r²SCAN run on LiB2H7 in P4_122, no. 91 finished: volumetric mass density = 0.67 g cm⁻³, energy above the convex hull of competing phases = 61 meV/atom, cohesive energy (E_coh) = 3.24 eV atom⁻¹
r²SCAN run on Ba4Sc2Cr4HfV2As2O8 in P4/mmm, no. 123 finished: K0 = 101 GPa
r²SCAN+rVV10 run on Li2HgSiTe4 in I-42m finished: ΔHf = -0.51 eV atom⁻¹
r²SCAN+U run on LuCu3CrTc3O12 in R-3, no. 148 finished: noncollinear stabilization energy relative to the most stable collinear configuration = 6.4 meV per magnetic atom, energy gain of noncollinear order at fixed geometry = 6.4 meV per magnetic atom, noncoplanar stabilization energy relative to the most stable coplanar or collinear spin configuration = 0.0 meV per magnetic atom, stabilisation energy of the lowest-energy order found (collinear or non-collinear) with respect to the candidate's own magnetic order = 6.4 meV per magnetic atom, angle between the closest noncollinear magnetic moments = 136 deg, m_net per magnetic atom (spins free to rotate) = 0.50 Bohr magnetons